Calculated properties

crystal & space group & system & theory & remark & formation energy E_f [eV] \\
\hline
Ra2LuMoO6 & Fm-3m & neutral Lu-on-Ra antisite, 40-atom cell, from the pure elements & DFT-HSE06 & doubtful: it includes the strain energy of another functional's geometry & 2.04 \\